{"compound": "Sr2BeCrN4", "space_group": "I-4", "method": "r2SCAN", "formation energy [eV per atom]": -0.89}
{"compound": "Ni4TeSe3S4", "space_group": "R3", "method": "r2SCAN", "theoretical least direct gap [eV]": 0.55}
{"compound": "TlYbI3", "space_group": "Cmcm", "method": "PBE", "formation energy [eV per atom]": -1.17}
{"compound": "CaFeO(BO3)", "space_group": "Cm", "method": "r2SCAN", "largest atomic moment [μB]": 3.65, "magnetisation [T]": 0.00, "lead of parallel spins over the best other order [meV per magnetic atom]": -203}
{"compound": "Y2Pt2In", "space_group": "P4/mbm", "method": "PBE", "shear modulus [GPa]": 36, "Young's modulus [GPa]": 95}
{"compound": "RbMnFeSe3", "space_group": "C2221", "method": "HSE06", "theoretical least direct gap [eV]": 1.82}
{"compound": "BaLuCuSe3", "space_group": "Cmcm", "method": "HSE06", "theoretical least direct gap [eV]": 2.12, "density [g/cm³]": 6.68}
{"compound": "Rb2Mo3Se7", "space_group": "P321", "method": "r2SCAN", "formation energy [eV per atom]": -0.84}
{"compound": "CrNpO6", "space_group": "P42/m", "method": "r2SCAN+U", "remark": "the magnetic order is undecided", "largest atomic moment [μB]": 0.78, "magnetisation [T]": 0.00, "lead of parallel spins over the best other order [meV per magnetic atom]": 0.0}
{"compound": "chalcopyrite-type CuPN2", "method": "the RPA on the volume (on PBE's orbitals)", "volume by the RPA [Å³ per atom]": 9.63}
{"compound": "Rb2Ba2U2O9", "space_group": "C2", "method": "r2SCAN", "density [g/cm³]": 6.52, "energy above competing phases [meV/atom]": 45, "cohesive energy [eV/atom]": 5.88}
{"compound": "BaTh2SeS4", "space_group": "I4/mcm", "method": "r2SCAN", "formation energy [eV per atom]": -2.27}